First-principles data

Task: estimate the MVS result for AgMnInTe3 (space group P1).
Answer: magnetization M 0.00 μB/atom

Q: What does LDA (VWN) give for ZrAl2Mn3 (space group P4/mmm) (remark: doubtful: the result may owe much to the strain of another method's geometry)?
A: The magnetization M is 1.20 μB/atom.

Task: estimate the HSE06 hybrid DFT result for CoPdNi4 (space group Cmmm) (+1.5% (001) biaxial strain) (remark: doubtful: it relaxed to a cell whose proportions differ from the given one's by over 8%).
Answer: magnetization M 0.98 μB/atom

Q: What does DFT (PBEsol) give for Gd3AlC (space group Pm-3m)?
A: The magnetization M is 4.25 μB/atom.

Task: estimate the HSEsol result for Y2Co2Te (space group P-6m2).
Answer: magnetization M 0.54 μB/atom

Q: What does BEEF-vdW give for MnPd3 (space group R-3m)?
A: The magnetization M is 1.17 μB/atom.

Q: What does TPSS give for isoferroplatinum (FePt3) (+3% strain applied along the [110] axis) (remark: not the ground state)?
A: The magnetization M is 1.10 μB/atom.
Experimentally, unstrained FePt3 (disordered, Fm-3m) has a saturation moment per atom of 1 μB (disordered by plastic deformation, 24.9 at.% Fe).

Task: estimate the HISS result for ZrVSe4 (space group C2/m).
Answer: magnetization M 0.21 μB/atom

Task: estimate the PBEsol+U result for BaMoF6 (space group R-3m).
Answer: magnetization M 0.25 μB/atom

Task: estimate the r2SCAN+rVV10 result for KCoO2 (space group P4/nmm) (remark: not the ground state).
Answer: magnetization M 1.00 μB/atom

Task: estimate the TM result for FeIr3 (space group R-3m).
Answer: magnetization M 0.81 μB/atom

Task: estimate the mBEEF result for Co2As2O7 (space group C2/m) (at 15 GPa) (remark: doubtful: the cell isn't fully relaxed).
Answer: magnetization M 0.55 μB/atom

Q: What does DFT (PBEsol) give for CuGeF6 (space group P-1) (-0.5% biaxial strain in the (001) plane)?
A: The magnetization M is 0.12 μB/atom.

Task: estimate the r2SCAN meta-GGA result for NiPd5 (space group Cmmm).
Answer: magnetization M 0.46 μB/atom

Task: estimate the r2SCAN+rVV10 result for C15b HfNi5.
Answer: magnetization M 0.24 μB/atom

Q: What does LDA+U give for SrVF6 (space group R-3m) (+1% (11-20) biaxial strain)?
A: The magnetization M is 0.12 μB/atom.

Task: estimate the HSE06 hybrid DFT result for Cu2MnSbS4 (space group I-42m).
Answer: magnetization M 0.50 μB/atom

Q: What does optB88-vdW give for WFe2ScN (space group P4/mmm)?
A: The magnetization M is 0.00 μB/atom.

Task: estimate the DFT (PBEsol) result for Sn3MnO (space group Pm-3m).
Answer: magnetization M 0.83 μB/atom

Task: estimate the r2SCAN meta-GGA result for CrSe2 (space group P-3m1).
Answer: magnetization M 0.77 μB/atom

Q: What does AM05 give for Mn3Sn (space group Pm-3m) (remark: not the ground state)?
A: The magnetization M is 2.37 μB/atom.

Task: estimate the r2SCAN+rVV10 result for MgMnPt2 (space group Cmmm).
Answer: magnetization M 1.13 μB/atom

Task: estimate the r2SCAN meta-GGA result for Cu3CeBi2 (space group P-3m1).
Answer: magnetization M 0.18 μB/atom

Q: What does DFT (PBEsol) give for Sc2CoAg (space group P4/mmm) (remark: doubtful)?
A: The magnetization M is 0.09 μB/atom.